gaseous V(OiPr)2, name: diisopropoxovanadium by ωB97X-D3(BJ) => zero-point energy 5.365 eV
atom of chlorine replacing aluminum at the coincidence interface joining the (110) face of NiAl to the (0001) face of ruthenium, one solute atom per 0.93 nm², matched at 8:15 surface cells, rotated by 30°, Ru strained by -0.2% and -2.2% by PBEsol (remark: not checked against measurements; an idealized interface, with no sites tried inside the Ru) => solute segregation energy to the energetically preferred site from a substitutional site in bulk NiAl (negative if bound) -0.65 eV
the gas-phase dissociation Si(O)MeCl⁻ → Si(O)Me⁻ + Cl by ωB97M-V//ωB97X-D3(BJ) (remark: not checked against measurements) => ΔE of dissociation at 0 K 3.65 eV
SiCl₃CH₂CHCH₂(ads) → SiCl₂CH₂CHCH₂(ads) + Cl(ads) on CoSi(100) with mixed Co/Si termination by optB88-vdW//rev-vdW-DF2 (remark: the same calculation in rev-vdW-DF2 missed its lab check; an adsorbed state has a lower form, perhaps behind a barrier; DFT didn't follow the whole path) => ETS − EIS, with the adsorbed reactant as initial state 0.30 eV
amorphous InGaZnO4 of low density (5.24 g/cm³), O atom (neighbours Ga at 1.91 Å (which has 4 O), Zn at 1.95 Å (4 O), In at 2.17 Å (5 O)), defect-free, quenched sample 1 by r2SCAN (remark: not checked against measurements; a learned potential made the glass) => initial-state ΔBE(O 1s) vs. the O mean in the defect-free film 0.46 eV
diamond cubic Si (Fd-3m), Zn(Si)–V(Si), in its lowest form at each charge by r2SCAN => relaxation volume of the defect with charge 0 -24.0 Å³, dE_f/dε for biaxial strain in the (001) plane, tension positive, q = 0 184 meV/%, strain derivative of the defect formation energy for uniaxial stress along [110] (tensile strain positive), charge state 0, minimum over defect orientations 46 meV/%, dE_f/dε for uniaxial stress ∥ [110] (ε > 0 in tension, q = 0, max. over orientations) 127 meV/%
reaction Ti(CH₃)Cl₃* + H* → Ti(CH₃)Cl₂* + HCl* on Si-terminated C54-TiSi₂(111) by r²SCAN+rVV10//rev-vdW-DF2 (remark: the same calculation in rev-vdW-DF2 missed its lab check) => reaction barrier referenced to the separately adsorbed reactants 1.61 eV
the gas-phase reaction La(OtBu)3 + NH3 → La(NH2)(OtBu)2 + tBuOH by PBE0-D3(BJ) (remark: not checked against measurements) => heat of reaction at 298 K (ΔH, negative if exothermic) 90.0 kJ mol⁻¹, ΔrS(298 K, 1 bar) 50 J/(mol K)
RhH(PF₃)₄(a) → RhH(PF₃)₃(a) + PF₃(a) on phosphorus-precovered rhodium (111) at 5.1 P nm⁻², 1.57 nm² cell by optB88-vdW//rev-vdW-DF2 (remark: the same calculation in rev-vdW-DF2 missed its lab check on clean surfaces' barriers) => ETS − EIS, with the adsorbed reactant as initial state 0.87 eV, Ea,app (from the gas-phase reactant) 0.09 eV
gaseous SeBr(NH2), name: amidobromoselenium by binary-encounter-Bethe (BEB) theory on Hartree-Fock orbitals with an ωB97M-V threshold (remark: not checked against measurements) => ionization rate constant Kiz for Maxwellian electrons at Te = 2 eV 4.6e-16 m³/s, ionization rate constant Kiz for Maxwellian electrons at Te = 3 eV 3.2e-15 m³/s, ionization rate constant Kiz for Maxwellian electrons at Te = 5 eV 1.8e-14 m³/s, ionization rate constant Kiz for Maxwellian electrons at Te = 10 eV 8.5e-14 m³/s
the transition state for diffusion of N into the Al/Sc-terminated Al3Sc(111) surface, the most weakly bound atom of an adsorbed layer of 4.6 N atoms/nm² (4 per cell), with the others left on the surface, between its most stable site on the surface and that up to 2.15 Å deep by rev-vdW-DF2 => height of N relative to the top atomic plane of the clean surface -1.15 Å, distance from the nitrogen atom to its nearest aluminum neighbor 1.87 Å, distance from the nitrogen atom to its nearest scandium neighbor 2.07 Å, shortest distance from this nitrogen atom to another nitrogen atom of the layer 2.94 Å, AIM atomic charge q_N -2.13 e
aqueous [TiOF(OH)3]²⁻, distorted square pyramidal, singlet by ωB97M-V/SMD//B3LYP-D4 with no outer waters => highest occupied orbital eigenvalue εH -9.659 eV, lowest unoccupied molecular orbital (LUMO) energy (state may be diffuse) 0.927 eV, solvation energy ΔE_solv in implicit solvent -937.5 kJ mol⁻¹, dipole moment about the center of mass 2.28 D